Calculated properties

| Crystal | Space group | System | Theory | Remark | Result | expt. |
|---|---|---|---|---|---|---|
| rutile NiF2 | P42/mnm | -1.6% biaxial strain in the (001) plane | PBEsol | - | direction-averaged hole mass mh (harmonic mean) 5.590 mₑ; maximum local spin moment 1.556 μ_B; strain energy per atom 3.081 meV per atom; mean in-plane stress σ∥ (positive = tensile) -2.879 GPa | unstrained NiF2 (tetragonal, P42/mnm): ordered moment = 2 μB (for Ni, 23 K) |
| half-Heusler PdScSb | - | - | LDA | doubtful: the gap is so narrow that the bands may be inverted | direction-averaged hole mass mh (harmonic mean) 0.292 mₑ | - |
| trigonal ordered WSe0.75Te1.25 | P3m1 | -0.8% isotropic strain within the (0001) plane | PBE | doubtful | direction-averaged hole mass mh (harmonic mean) 1.654 mₑ | - |
| YIn2N3 | P-3m1 | - | revPBE | - | direction-averaged hole mass mh (harmonic mean) 0.669 mₑ; G_VRH 81.60 GPa; aggregate Young's modulus Y (VRH) 205.9 GPa; elastic modulus C11 281.5 GPa; elastic modulus C12 86.86 GPa | - |
| monoclinic Ti2SnPb3O9 | Cm | - | BLYP | - | direction-averaged hole mass mh (harmonic mean) 0.622 mₑ | - |
| MnI2 | C2/m | +3.6% uniaxial strain along [010], other dimensions held | rev-vdW-DF2 | doubtful | direction-averaged hole mass mh (harmonic mean) 0.734 mₑ | - |
| rhombohedral ordered In0.2Ga0.8N | R3m | - | PBE | - | direction-averaged hole mass mh (harmonic mean) 0.346 mₑ | - |
| gallium telluride | - | sheet | PBE | - | direction-averaged hole mass mh (harmonic mean) 0.337 mₑ | - |
| monoclinic Ga3TeSe2 | Cm | -1.2% isotropic strain within the (001) plane | PBE+D3(BJ) | - | direction-averaged hole mass mh (harmonic mean) 0.168 mₑ; strain energy per atom 1.903 meV per atom; mean in-plane stress σ∥ (positive = tensile) -0.859 GPa | - |
| tetragonal CsP4F13 | I-4 | - | PBE | - | direction-averaged hole mass mh (harmonic mean) 4.342 mₑ | - |
| tetragonal Hf2CaBaO6 | P4/mmm | constrained to the BaCaTi2O6 lattice | r²SCAN | doubtful | direction-averaged hole mass mh (harmonic mean) 1.188 mₑ | - |
| Zn2SnGeO6 | R3 | +2.25% biaxial strain in the (0001) plane | r²SCAN | doubtful | direction-averaged hole mass mh (harmonic mean) 2.689 mₑ; strain energy per atom 13.40 meV per atom | - |
| orthorhombic ZnCdSiTe4 | Ama2 | - | GLLB-SC | - | direction-averaged hole mass mh (harmonic mean) 0.353 mₑ | - |
| tetragonal Sc2AsPO8 | I-4m2 | - | PBE | - | direction-averaged hole mass mh (harmonic mean) 3.335 mₑ | - |
| tetragonal CdLi2SiSe4 | I-4 | +2.4% isotropic strain within the (001) plane | GLLB-SC | - | direction-averaged hole mass mh (harmonic mean) 0.882 mₑ | - |
| orthorhombic Pb3Se2Te | Immm | - | GLLB-SC | - | direction-averaged hole mass mh (harmonic mean) 0.154 mₑ | - |
| tetragonal In3P2As | I-4m2 | +1.6% isotropic strain within the (100) plane | r²SCAN | - | direction-averaged hole mass mh (harmonic mean) 0.096 mₑ; strain energy per atom 5.359 meV per atom; mean in-plane stress σ∥ (positive = tensile) 1.986 GPa | - |
| orthorhombic ordered W0.75Mo0.25S2 | Imm2 | -2% isotropic strain within the (010) plane | GFN1-xTB (tight binding) | - | direction-averaged hole mass mh (harmonic mean) 1.077 mₑ | - |
| CaGe2O5 | P-1 | - | PBE | - | direction-averaged hole mass mh (harmonic mean) 2.696 mₑ | - |
| tetragonal Hf2PbSrO6 | P4/nbm | - | PBEsol | - | direction-averaged hole mass mh (harmonic mean) 1.351 mₑ; total energy with respect to the I-42m-ordered phase 0.477 meV per atom | - |
| Cd3SSeTe | Imm2 | on the lattice of Hg3SSeTe | optB88-vdW | - | direction-averaged hole mass mh (harmonic mean) 0.147 mₑ | - |
| orthorhombic AsTaO4 | Cmmm | external pressure of 4.5 GPa | PBEsol | - | direction-averaged hole mass mh (harmonic mean) 1.647 mₑ | - |
| monoclinic B6N5P | Cm | +1% isotropic strain within the (010) plane | r²SCAN | doubtful | direction-averaged hole mass mh (harmonic mean) 0.318 mₑ | - |
| trigonal InSc2N3 | P-3m1 | - | TPSS | - | direction-averaged hole mass mh (harmonic mean) 0.408 mₑ | - |